Calculations on ordered InAl₀.₅Ga₀.₅O₃ (space group R3, #146) ((0001)-plane biaxial strain: -2%) with GGA-PBE yield a static dielectric constant of 14.